Task: estimate the PET-OMat-S (machine-learned potential) result for tetragonal Mg5PdZn [P4/mmm, #123].
Answer: elastic constant C44 35.48 GPa, Poisson's ratio (Hill average) 0.285, longitudinal speed of sound in a polycrystal 4.907 km/s, transverse speed of sound in a polycrystal 2.688 km/s and elastic Debye temperature 326.7 K

Q: What does HSE12s give for L12 TiAl3 (under uniaxial strain of +0.5% in the [110] direction)?
A: The density of states within about 0.2 eV of the Fermi level is 0.497 states/eV per atom, the mean Fermi velocity is 5.837 10⁵ m/s, the energy relative to the unstrained cell is 0.209 meV/atom and the uniaxial stress, positive in tension is 0.916 GPa.